Calculated properties

At the r2SCAN on HSE06 geometries level, the (C_O–C_O) defect complex in monoclinic HfO2 (P21/c) (charge +1, spin 1/2, on the O site with 3 Hf at a mean 2.08 Å and the O site with 3 Hf at a mean 2.08 Å, about C1 symmetry, nucleus: Hf with 6 O at 2.05 to 2.21 Å and 1 C at 2.36 Å, 2.36 Å from the atom with the most spin) shows a net spin on the atom (in its Voronoi cell) of 0.043 electrons.
According to ωB97M-V//ωB97X-D3(BJ), gaseous ZrCl4(NMe3) (name: tetrachloro(trimethylamine)zirconium) has a Zr 4d share of the extra electron's orbital in the relaxed anion of 74 %, a Cl 3p share of the extra electron's orbital in the relaxed anion of 15 %, a share of the extra electron's orbital in the relaxed anion that lies outside the free atoms' occupied shells of 10 % and a root-mean-square radius of the extra electron's orbital in the relaxed anion of 1.6 Å.
According to transition-state theory on optB88-vdW//r2SCAN+rVV10, the reaction SiH4 → SiH3* + H* on unpassivated, adsorbate-free p(2x2) Ge(100) with asymmetric surface dimers (1.28 nm² surface unit cell, gas-phase pressure of 10 Pa) (remark: r2SCAN+rVV10 missed its lab check on sticking probabilities; a lower path may exist; the product can fall back, so it assumes a further step that takes 1 s) has a log10 of the net rate per site in s⁻¹, ignoring competing reactions (150 °C) of -2.8, a log10 of the net rate per site in s⁻¹, ignoring competing reactions (250 °C) of -1.9, a log10 of the net rate per site in s⁻¹, ignoring competing reactions (350 °C) of -1.5 and a log10 of the net rate per site in s⁻¹, ignoring competing reactions (450 °C) of -2.4.
According to RPBE//r2SCAN+rVV10, the reaction Si-H* + AlMe2(OiPr) → Si-AlMe(OiPr)* + CH4 (ligand exchange on a hydrogen-ended surface) on H-covered Si(100)-(2×1) at 1 ML (one H per dimer atom) (lateral cell area of 1.18 nm²) (remark: not checked against measurements) has an activation barrier (from the adsorbed state) of 0.99 eV, a transition-state energy (relative to the separated reactants) of 1.43 eV, a reverse barrier (from the adsorbed products) of 1.56 eV and an overall barrier (largest rise from any state to a later one, desorption included) of 1.43 eV.
At the DD-PBE0 on HSE06 geometries level, V_Hf in zircon-type HfO4Si (charge -1, spin 1/2, about C1 symmetry, nucleus: O with 1 Si at 1.63 Å and 2 Hf at 2.11 to 2.33 Å, 2.74 Å from the atom with the most spin) (remark: this charge is never the stable one) shows an isotropic ¹⁷O hyperfine coupling a of -6.80 MHz, an axial ¹⁷O hyperfine coupling b (A∥ = a + 2b) of -5.60 MHz, a quadrupole coupling eQVzz/h of ¹⁷O of 2.91 MHz and a net spin on the atom (in its Voronoi cell) of 0.029 electrons.
At the RPBE level, cubic CoSi2 (Fm-3m) (CaF2-type, uniaxial tensile stress along [111] superimposed on a fixed hydrostatic pressure of 8 GPa, other stresses relaxed, stress and strain measured from the pressurized state) shows a true tensile stress (at 1% tensile strain) of 2.33 GPa, a true tensile stress (at 2.5% tensile strain) of 5.50 GPa, a true tensile stress (at 5% tensile strain) of 9.78 GPa, a true tensile stress (at 7.5% tensile strain) of 11.8 GPa, a true tensile stress (at 8.8% tensile strain) of 12.0 GPa and a true tensile stress (at 9.4% tensile strain) of 12.0 GPa.
At the r2SCAN with HSE06 band edges level, B_Al in α-AlF3 (remark: the host's gap may be too narrow) shows a transition level above valence band (0/-1) of 9.32 eV and a transition level below conduction band (0/-1) of 1.20 eV.
At the HSE06 on r2SCAN+rVV10 geometries level, N-doped tetragonal (P42/nmc) Hf0.5Zr0.5O2 with N on 9.38% of anion sites and charge-compensating O vacancies on 4.69% of O sites (fully relaxed Hf16Zr16O55N6 supercell, one special quasi-random structure) (remark: not checked against measurements; a more distorted form of the stress-free polar phase is lower) shows a highest filled level relative to the polar Pca21 phase's (aligned at the anions) of -0.10 eV and a lowest empty level relative to the polar Pca21 phase's (aligned at the anions) of 0.36 eV.
According to PBEsol on r2SCAN geometries, the recoil ejection of Cl from the surface of initially bare Cu(111), then modified (added Cl: 6.1 per nm²) (kick along the outward normal to the Cl atom, which has 3 Cl-Cu bonds to the surface and is outermost, 0.66 nm² cell at 0 K) (remark: the same calculation in r2SCAN missed its lab check on differences between elements' cohesive energies) has a frozen-atom removal energy (to take neutral Cl far away with every atom frozen) of 3.69 eV.
According to ωB97M-V//PBE0-D3(BJ), the gas-phase reaction InEt3 + H2S → InEt2(SH) + C2H6 (remark: not checked against measurements; the barrier from the reactants' complex may be much higher) has an activation enthalpy at 298 K (one step, from separated reactants) of 31.2 kJ/mol, a Gibbs energy of activation at 298 K and 1 bar (one step, from separated reactants) of 80 kJ/mol, a Gibbs energy of activation at 500 K and 1 bar (one step, from separated reactants) of 113 kJ/mol and a Gibbs energy of activation at 700 K and 1 bar (one step, from separated reactants) of 145 kJ/mol.
According to PBE0-D4//rev-vdW-DF2, solid Ru(C5Me5)(C11H11) (C11H11 has SMILES Cc1ccc(C)[c-]2cccc12) (molecular crystal, space group P21/c, Z = 4 in the primitive cell) (remark: the same calculation in rev-vdW-DF2 missed its lab check on differences between like compounds) has a static sublimation energy (no vibrations) of 103.4 kJ/mol, a sublimation enthalpy at 298 K (estimated as the static energy minus 2RT) of 98.4 kJ/mol and a D4 dispersion part of the static sublimation energy of 123.0 kJ/mol.
According to HSE06 (partly with r2SCAN force constants) + T-matrix and Boltzmann transport, N_C in diamond (C) (charge state +1, free-carrier scattering neglected) (remark: the same calculation in r2SCAN missed its lab check on dopants that give free carriers) has a lattice thermal conductivity at 300 K (1e17 defects/cm³) of 2620 W/(m K), a lattice thermal conductivity at 300 K (1e18 defects/cm³) of 2610 W/(m K), a lattice thermal conductivity at 300 K (1e19 defects/cm³) of 2540 W/(m K), a lattice thermal conductivity at 300 K (1e20 defects/cm³) of 2160 W/(m K) and a lattice thermal conductivity at 300 K (1e21 defects/cm³) of 1400 W/(m K).
According to transition-state theory with Eckart tunneling on r2SCAN-D4//ωB97X-D3(BJ), the gas-phase oxidative-addition pathway from Ir(CH2CHCH2)(CO)2 + SiH2Cl2 to Ir(CH2CHCH2)(SiH2Cl)Cl(CO)2 (remark: the same calculation in ωB97M-V missed its lab check on rates; may be far slower at low pressure) has a log10 of the rate constant in cm³ molecule⁻¹ s⁻¹ (100 °C, high-pressure limit) of -24.0, a log10 of the rate constant in cm³ molecule⁻¹ s⁻¹ (200 °C, high-pressure limit) of -22.2, a log10 of the rate constant in cm³ molecule⁻¹ s⁻¹ (300 °C, high-pressure limit) of -21.0 and a log10 of the rate constant in cm³ molecule⁻¹ s⁻¹ (400 °C, high-pressure limit) of -20.2.
According to r2SCAN on r2SCAN+rVV10 geometries, a surface Mo atom (bonded to 2 O, H and 10 Mo; 1.1 Å below the adsorbate-free surface's top heavy atom) beside the adsorbed product of the step NH3 → NH2* + H* (NH3 dissociates at a bond to H) on Mo(110) slab with a p(2×1) array of O adatoms in threefold-coordinated hollows (½ monolayer) (0.89 nm⁻² coverage) (remark: the product may have lower forms) has a Bader charge of Mo (ground state) of 0.73 e and a Bader charge of Mo (with the core hole, counting its charge) of 0.26 e.
According to r2SCAN, a Zn atom (bonded to 4 O; 3.25 Å from the defect) at interstitial H (charge +1; as a hydroxyl; nearest metals Ga at 2.4 Å, Ga at 2.5 Å, Zn at 2.8 Å, Zn at 2.9 Å and Zn at 3.3 Å) in non-crystalline Ga-Zn oxide of metal composition Ga:Zn = 2:1 (remark: not checked against measurements; a learned potential made the glass; includes a lasting rearrangement of the glass; without the cell's charged background, about 0.2 eV higher per unit of positive charge; with the core hole its sign may differ) has an initial-state Zn 1s binding-energy shift (relative to its element's mean in the defect-free film) of -0.13 eV and an initial-state Zn 1s binding-energy shift (relative to the same atom without the defect) of 0.12 eV.
According to rev-vdW-DF2, NH on Al-terminated Al3Ti(110) has a net Bader charge on the adsorbate of -1.55 e, a work function change on adsorption (one adsorbate per 1.4 nm²) of -0.17 eV and a highest harmonic wavenumber of the adsorbate of 3423 cm-1.
According to scalar-relativistic r2SCAN, an isolated Re⁰–Au⁰ atom pair (lowest-lying state found, unrestricted orbitals) has a net number of unpaired spins (1 Å apart) of 4, a net number of unpaired spins (1.1 Å apart) of 4, a net number of unpaired spins (1.2 Å apart) of 2, a net number of unpaired spins (1.3 Å apart) of 2, a net number of unpaired spins (1.4 Å apart) of 2 and a net number of unpaired spins (1.5 Å apart) of 2.
According to rev-vdW-DF2//r2SCAN+rVV10, the reaction Mo(CO)6 → Mo(CO)5* + CO at a full inhibitor layer of butanal (bound by butanal → C4H8O*; 0.9 per nm²) on a-Si3N4 with 4.3 NH2/nm² and 4.3 NH/nm² (slab cell with a surface area of 1.16 nm²) (remark: not checked against measurements; its edge-sharing tetrahedra may be unusually reactive; one patch of a glass that a learned potential made; the slab has a lower form) has a transition-state energy (relative to the separated reactants) of 0.67 eV, an activation barrier (from the adsorbed state) of 1.13 eV, a shift of the transition-state energy by the inhibitor (inhibited less uninhibited surface, each at its best site) of 0.00 eV, a reaction energy (from the separated reactants to the adsorbed products) of 0.08 eV and a reaction energy (from the separated reactants to the separated products) of 0.22 eV.
At the HISS level, an O vacancy near the interface of amorphous SiO2 on amorphous InGaZnO4 (model 2) (1.8 Å into the amorphous SiO2 from interface 1, total charge 0, reaction: Si-Si + H2O → Si-OH + H-Si) (remark: one path at one site in one model; the bonds that change differ from those named; may include a change elsewhere in the stack; not checked against measurements) shows a reaction energy (final less initial state) of -2.56 eV.
At the transition-state theory with Eckart tunneling on ωB97M-V//ωB97X-D3(BJ) level, the gas-phase ligand exchange Ru(C2H5)Cp(CO)2 + AlCl3 → RuCpCl(CO)2 + Al(C2H5)Cl2 (remark: not checked against measurements) shows a log10 of the reaction probability per collision (100 °C, high-pressure limit) of -9.7, a log10 of the reaction probability per collision (200 °C, high-pressure limit) of -8.9, a log10 of the reaction probability per collision (300 °C, high-pressure limit) of -8.4 and a log10 of the reaction probability per collision (400 °C, high-pressure limit) of -8.1.
According to r2SCAN+rVV10, the reaction I(g) → I(surface) on I-covered RuAl(110) at a coverage of 8.0 I atoms/nm², starting from the clean surface (A = 1.00 nm² per surface cell) (remark: this method missed its lab check; r2SCAN+rVV10's magnetism here may be an artefact) has a mean reaction energy (from zero up to this coverage) of -2.92 eV.
At the harmonic transition-state theory on r2SCAN+rVV10//rev-vdW-DF2 level, the reaction AlH(CH3)2Cl* → Al(CH3)2Cl* + H* on Al-terminated θ-CuAl2(001) (remark: the same calculation in rev-vdW-DF2 missed its lab check on barriers; an adsorbate has partly split) shows a log10 of the forward rate constant in s⁻¹ (200 °C) of 9.4, a log10 of the forward rate constant in s⁻¹ (300 °C) of 10.0 and a log10 of the forward rate constant in s⁻¹ (400 °C) of 10.5.
According to RPBE//rev-vdW-DF2, the reaction Ni(Cp)* → Ni* + (Cp)* on Si-terminated NiSi2(111) (remark: this method puts whole depositions too far uphill) has a reaction energy (each species adsorbed separately) of 0.17 eV.
According to ωB97M-V//ωB97X-D3(BJ), the gas-phase dissociation N2H2⁺ → N2H + H⁺ (parent molecule: diazene) (remark: not checked against measurements) has a dissociation energy at 0 K of 6.56 eV.
According to LC-ωPBE-D3(BJ)/SMD//B3LYP-D4, the Si-Sn oxidation reaction of SiF3-SnH3 (a molecular model of SiGeSn) with aqueous peroxyacetic acid (1 M etchant, +3 explicit H2O, multi-step oxidation) (remark: this method missed its lab check) has a Gibbs energy of the reactant complex relative to the separated reactants (25 °C) of 29.5 kJ/mol, a Gibbs energy of the first transition state relative to the separated reactants (Si-O forms and 2 H transfers, 25 °C) of 37.4 kJ/mol, a Gibbs energy of the intermediate relative to the separated reactants (adduct, 25 °C) of 26.9 kJ/mol, a Gibbs energy of the second transition state relative to the separated reactants (Sn-O forms, Si-Sn breaks, O-O breaks and 2 H transfers, 25 °C) of 54.6 kJ/mol and a Gibbs energy of the product complex relative to the separated reactants (25 °C) of -466.7 kJ/mol.
At the r2SCAN level, an O atom (neighbours Zn at 1.95 Å (which has 4 O), Zn at 1.97 Å (4 O), Zn at 1.98 Å (4 O), Zn at 2.00 Å (5 O); 2.35 Å from the defect) at interstitial H (charge 0; as H on metal; nearest metals Zn at 1.7 Å, Zn at 1.8 Å, Zn at 2.8 Å, Zn at 2.9 Å and In at 2.9 Å) in non-crystalline In-Zn oxide of metal composition In:Zn = 1:3 (remark: a learned potential made the glass; the structure isn't a minimum in HSE06; this form is never the stable one in HSE06) shows a net s spin on the atom (in its PAW sphere) of 0.005 electrons and a net p spin on the atom (in its PAW sphere) of 0.140 electrons.
According to r2SCAN ΔSCF on r2SCAN+rVV10 geometries, an O atom (in ClMoO2; bonded to Mo; one of 2 alike) of the adsorbed product of the step Si-H* + MoO2Cl2 → Si-MoO2Cl* + HCl on Si0.5Ge0.5(100)-2×1 with 1 ML of H (one on every dimer atom) (0.82 nm⁻² coverage) (remark: not checked against measurements; one random arrangement of the alloy; the product may have lower forms) has an initial-state part of the O 1s shift (relative to O bonded to Mo in gaseous MoO2Cl2) of -0.87 eV.
According to RPBE//r2SCAN+rVV10, the reaction SiH3(g) + H* → SiH4(g) (abstraction by a radical) at a surface C atom at a step's edge on bilayer-stepped 4H-SiC(0001):H surface (lateral cell area of 2.62 nm²) (remark: r2SCAN+rVV10 missed its lab check on barriers; a barrierless path may exist) has an activation barrier (from the adsorbed state) of 0.76 eV, a transition-state energy (relative to the separated reactants) of 0.84 eV, a reverse barrier (from the adsorbed products) of 0.35 eV and an overall barrier (largest rise from any state to a later one, desorption included) of 0.84 eV.
At the HSE06 on r2SCAN geometries level, a Ga atom (bonded to 5 O; 3.94 Å from the defect) at interstitial H (charge +1; as a hydroxyl; nearest metals Zn at 2.3 Å, Zn at 2.4 Å, Zn at 2.5 Å, In at 2.5 Å and In at 2.7 Å) in InGaZnO4 in the amorphous phase (remark: such values missed their lab check; a learned potential made the glass) shows a quadrupole coupling C_Q of ⁷¹Ga of -18.7 MHz.
According to r2SCAN + spin-orbit coupling + Boltzmann transport with a constant mean free path, La4Rh3 (I-43d) (r2SCAN structure) (remark: not checked against measurements) has a transverse orbital magnetoresistance Δρ/ρ (averaged over three axes, with field times mean free path at 100 T nm) of 2.7 %, a transverse orbital magnetoresistance Δρ/ρ (averaged over three axes, with field times mean free path at 1000 T nm) of 63 %, a longitudinal orbital magnetoresistance Δρ/ρ (averaged over three axes, with field times mean free path at 100 T nm) of 1.7 % and a longitudinal orbital magnetoresistance Δρ/ρ (averaged over three axes, with field times mean free path at 1000 T nm) of 18 %.
According to r2SCAN, a freestanding nanowire (growth direction [110], diameter 0.8 nm) of tetragonal AsTa (I41md) (14 atoms/cell, cell formula Ta7As7) has a share of the bulk's bonds lost in the ideal cut (bonds of up to 3.13 Å) of 29 % and a share of undercoordinated atoms in the ideal cut of 86 %.
At the PBEsol level, Cr migration by the interstitial mechanism in HfZrO4 (Pc) (an ordered alloy, path: the lowest for long-range travel along one line, charge 0) (remark: a change of spin could lower the barrier; not checked against measurements) shows a migration barrier of 2.82 eV.